First-principles data

Q: What does DFT-r2SCAN give for Cu2 Li7 Si1 (No. 74)?
A: The mean atomic volume is 15.3 Å³/atom.

Q: What does DFT-r2SCAN give for lead sulfate (PbSO4) (No. 121)?
A: The mean atomic volume is 14.8 Å³/atom.

Q: What does r2SCAN+U give for Al1 Gd1 Mg1 O6 Ti1 (No. 7)?
A: The mean atomic volume is 10.2 Å³/atom.

Task: estimate the DFT-r2SCAN result for Na2LaAcO4 (P21/m).
Answer: mean atomic volume 17.0 Å³/atom

Q: What does DFT-r2SCAN give for Li2 Mg1 Si1 (No. 186)?
A: The mean atomic volume is 17.1 Å³/atom.

Task: estimate the DFT-r2SCAN result for Cl2 F4 Ir1 K1 (No. 15).
Answer: mean atomic volume 19.4 Å³/atom

Task: estimate the r2SCAN+rVV10 result for Cl5 H4 K1 (No. 129).
Answer: mean atomic volume 23.8 Å³/atom

Q: What does r2SCAN+U give for F2 Li3 Mn1 O3 Sc1 (No. 156)?
A: The mean atomic volume is 10.1 Å³/atom.

Q: What does DFT-r2SCAN give for Cd1 Hg1 Si1 Te4 (No. 82)?
A: The mean atomic volume is 33.1 Å³/atom.

Q: What does DFT-r2SCAN give for Cu1 Ni1 O2 (No. 166)?
A: The mean atomic volume is 10.3 Å³/atom.

Task: estimate the DFT-r2SCAN result for Pt2InAl2 (P-3m1).
Answer: mean atomic volume 17.5 Å³/atom

Task: estimate the DFT-r2SCAN result for C2 Li1 Ti3 (No. 194).
Answer: mean atomic volume 13.8 Å³/atom